First-principles data

Formula; System; Theory; Remark; Iridium–nitrogen distance for the 3 closest nitrogen neighbors [Å]; Stretching force constant between iridium and each of its 3 nearest nitrogen atoms [eV/Å²]; 4th shortest Ir–N interatomic distance [Å]; Spring constant along the line from iridium to the 4th closest nitrogen atom [eV/Å²]
wurtzite AlN; Ir dopant on an Al site, charge state +2; HSE06 hybrid DFT; from a small supercell, whose images affect the defect strongly; 1.92; 16.5; 2.01; 10.1